At the PBE level, trigonal AlInNSb (P3m1) (uniaxial [0001] strain of -2%) shows a lattice constant a of 3.963 Å, a lattice constant c of 6.477 Å, a density of 5.232 g/cm³, a mean distance to the nearest neighbour of 2.170 Å, a shortest distance from N to its first shell of neighbours of 1.864 Å and a longest distance from N to its first shell of neighbours of 1.864 Å.
At the MACE-MPA-0 (machine-learned potential) level, monoclinic Cr2FeS2Se2 (C2/m) shows an energy of formation of -0.46 eV per atom.
At the SevenNet-l3i5 (machine-learned potential) level, monoclinic Co3Rh (P2_1/m) shows a shear modulus (Hill average) of 65.05 GPa and a Young's modulus (Hill average) of 177.5 GPa.
According to PW91, Al4Sb3Bi (P-4m2) has a calculated band gap of 0.71 eV.
At the PBEsol level, cubic FeSi (iron monosilicide) (Pm-3m) (remark: doubtful) shows a density of states within about 0.2 eV of the Fermi level of 0.219 states/eV per atom.
According to r²SCAN, tetragonal GaTi (P4/nmm) has a lowest optical phonon at the zone centre (negative if imaginary) of 37.75 cm⁻¹.
At the PBEsol level, In2GaPAs2 (Cm) (+1% uniaxial strain along [001]) shows a longest distance from As to its first shell of neighbours of 2.659 Å and a mean transverse strain of -0.266 %.
At the PBE level, RuCoPtIr (P4mm) shows a net moment of 0.39 μB per atom.
According to MACE-MPA-0+D3(BJ) (machine-learned potential), trigonal MgO4Zn3 (P3m1) (3 GPa) has a volume of 11.8 Å³ per atom.
According to PBE+D3(BJ), BiSbI6 (R3) has a calculated smallest direct gap of 2.138 eV.
According to r²SCAN+rVV10, cubic Mg4N4V (P-43m) ((001) in-plane biaxial strain of -1.2%) has a density of states within about 0.2 eV of the Fermi level of 0.306 states/eV per atom, a spin polarisation near the Fermi level of 100 % and a largest spin moment on one atom of 1.095 μB.
According to revPBE, rhombohedral GaInSe2 (R3m) (remark: doubtful: it includes the strain energy of another functional's geometry) has an energy of formation of -0.49 eV per atom.